First-principles data

Task: estimate the PBEsol ΔSCF on r²SCAN+rVV10 geometries result for a surface Rh atom (bonded to 9 Rh, and to C and Co of the adsorbate; 0.2 Å above the adsorbate-free surface's top heavy atom; one of 2 alike) beside reacted dicobalt hexacarbonyl tert-butylacetylene (split into C10H10Co2O4 (on Rh) and 2 × CO (on Rh)) on adsorbate-free Rh (111) facet (coverage 1.01 per nm²) (remark: its lab check passed, but had no case like this; other products may be lower).
Answer: core-level Rh 3d5/2 binding energy (from the Fermi level, calibrated to one measured line) 306.93 eV and core-level Rh 3d5/2 binding-energy shift (relative to the substrate's own line) -0.29 eV